DFT results

r2SCAN+SOC gives C8H8CaO8 [P-1] a valence-band spin splitting Δv of 0.00 meV, a valence-band spin-splitting constant of 0.00 eV Å, a conduction band spin-splitting energy of 0.00 meV and a CB spin-splitting coefficient α of 0.00 eV Å.
r2SCAN+SOC predicts that orthorhombic magnesium tetraborate (MgB₄O₇) [No. 63] has a valence-band spin splitting Δv of 0.00 meV, a valence-band spin-splitting constant of 0.00 eV Å, a conduction band spin-splitting energy of 0.00 meV and a CB spin-splitting coefficient α of 0.00 eV Å.
r2SCAN+SOC predicts that monoclinic C₁₂H₁₈MoN₄O₄ [No. 9] has a valence-band spin splitting Δv of 0.00 meV and a conduction band spin-splitting energy of 5 meV.
r2SCAN+SOC predicts that monoclinic Ge1 O5 Pb1 Sr1 [No. 15] has a valence-band spin splitting Δv of 0.00 meV, a valence-band spin-splitting constant of 0.00 eV Å, a conduction band spin-splitting energy of 0.00 meV and a CB spin-splitting coefficient α of 0.00 eV Å.
r2SCAN+SOC gives rhombohedral Ag3 As2 Fr1 K2 [No. 166] a valence-band spin splitting Δv of 0.00 meV, a valence-band spin-splitting constant of 0.00 eV Å, a conduction band spin-splitting energy of 0.00 meV and a CB spin-splitting coefficient α of 0.00 eV Å.
r2SCAN+SOC gives Ba3Ga(BO3)3 [R-3] a valence-band spin splitting Δv of 0.00 meV, a valence-band spin-splitting constant of 0.00 eV Å, a conduction band spin-splitting energy of 0.00 meV and a CB spin-splitting coefficient α of 0.00 eV Å.
r2SCAN+SOC gives Sr2Sc2(B2O5)(BO3)2 [P-1] a valence-band spin splitting Δv of 0.00 meV, a valence-band spin-splitting constant of 0.00 eV Å, a conduction band spin-splitting energy of 0.00 meV and a CB spin-splitting coefficient α of 0.00 eV Å.
r2SCAN+SOC predicts that monoclinic K3 Mo1 O7 P1 [No. 12] has a valence-band spin splitting Δv of 0.00 meV, a valence-band spin-splitting constant of 0.00 eV Å, a conduction band spin-splitting energy of 0.00 meV and a CB spin-splitting coefficient α of 0.00 eV Å.
r2SCAN+SOC gives trigonal Mg1 O6 Sn1 Te1 [No. 163] a valence-band spin splitting Δv of 0.00 meV, a valence-band spin-splitting constant of 0.00 eV Å, a conduction band spin-splitting energy of 0.00 meV and a CB spin-splitting coefficient α of 0.00 eV Å.
r2SCAN+SOC predicts that Rb2HgSnBr6 [R-3] has a valence-band spin splitting Δv of 0.00 meV, a valence-band spin-splitting constant of 0.00 eV Å, a conduction band spin-splitting energy of 0.00 meV and a CB spin-splitting coefficient α of 0.00 eV Å.
r2SCAN+SOC gives triclinic C₁₄H₇F₄NO [No. 2] a valence-band spin splitting Δv of 0.00 meV, a valence-band spin-splitting constant of 0.00 eV Å, a conduction band spin-splitting energy of 0.00 meV and a CB spin-splitting coefficient α of 0.00 eV Å.
r2SCAN+SOC gives rhombohedral At2 Cd1 [No. 166] a valence-band spin splitting Δv of 0.00 meV, a valence-band spin-splitting constant of 0.00 eV Å, a conduction band spin-splitting energy of 0.00 meV and a CB spin-splitting coefficient α of 0.00 eV Å.
r2SCAN+SOC gives Ge3F8 [P21/c] a valence-band spin splitting Δv of 0.00 meV, a valence-band spin-splitting constant of 0.00 eV Å, a conduction band spin-splitting energy of 0.00 meV and a CB spin-splitting coefficient α of 0.00 eV Å.
r2SCAN+SOC gives orthorhombic C₃H₇NO₇Zn [No. 19] a valence-band spin splitting Δv of 2 meV and a conduction band spin-splitting energy of 0.00 meV.
r2SCAN+SOC gives monoclinic Ag1 N2 O6 Rb1 [No. 14] a valence-band spin splitting Δv of 0.00 meV, a valence-band spin-splitting constant of 0.00 eV Å, a conduction band spin-splitting energy of 0.00 meV and a CB spin-splitting coefficient α of 0.00 eV Å.
r2SCAN+SOC gives orthorhombic scandium molybdate a valence-band spin splitting Δv of 0.00 meV, a valence-band spin-splitting constant of 0.00 eV Å, a conduction band spin-splitting energy of 0.00 meV and a CB spin-splitting coefficient α of 0.00 eV Å.
r2SCAN+SOC gives monoclinic B1 Br3 P4 S3 [No. 11] a valence-band spin splitting Δv of 0.00 meV, a valence-band spin-splitting constant of 0.00 eV Å, a conduction band spin-splitting energy of 0.00 meV and a CB spin-splitting coefficient α of 0.00 eV Å.
r2SCAN+SOC predicts that cubic Cs2 H6 In1 K1 [No. 225] has a valence-band spin splitting Δv of 0.00 meV, a valence-band spin-splitting constant of 0.00 eV Å, a conduction band spin-splitting energy of 0.00 meV and a CB spin-splitting coefficient α of 0.00 eV Å.
r2SCAN+SOC gives CaBiCuSe3 [P21/m] a valence-band spin splitting Δv of 0.00 meV, a valence-band spin-splitting constant of 0.00 eV Å, a conduction band spin-splitting energy of 0.00 meV and a CB spin-splitting coefficient α of 0.00 eV Å.
r2SCAN+SOC gives NbOICl2 [C2] a valence-band spin splitting Δv of 90 meV, a valence-band spin-splitting constant of 0.40 eV Å and a conduction band spin-splitting energy of 10 meV.
r2SCAN+SOC gives triclinic C₂₈H₂₀Cl₆FeN₄ [No. 2] a valence-band spin splitting Δv of 0.00 meV, a valence-band spin-splitting constant of 0.00 eV Å, a conduction band spin-splitting energy of 0.00 meV and a CB spin-splitting coefficient α of 0.00 eV Å.
r2SCAN+SOC predicts that tetragonal Cu2 Lu2 O2 S1 Se1 [No. 99] has a valence-band spin splitting Δv of 0.00 meV and a conduction band spin-splitting energy of 0.00 meV.
r2SCAN+SOC gives monoclinic trichlorobiphenyl (C₁₂H₇Cl₃) [No. 9] a valence-band spin splitting Δv of 0.00 meV and a conduction band spin-splitting energy of 0.00 meV.
r2SCAN+SOC predicts that monoclinic C₉H₉N₅O₃ [No. 9] has a valence-band spin splitting Δv of 1 meV and a conduction band spin-splitting energy of 0.00 meV.